Computed values

[r2SCAN+D4] Ge2Se (space group Cmcm): volume = 25 Å³/atom
[r2SCAN+rVV10] (1 0 2)-oriented Cd₃BeS₄ surface (space group #121): ionization energy = 6.4 eV
[Meep, on r2SCAN] Cr3Rh7 (space group C2/m): wire-grid extinction ratio at 365 nm = 35.7 dB, wire-grid transmittance at 365 nm = 72 %
[r2SCAN+rVV10] (202̄1)-oriented Hg₃AsF₆ surface (space group #162): surface energy = 0.4 J/m2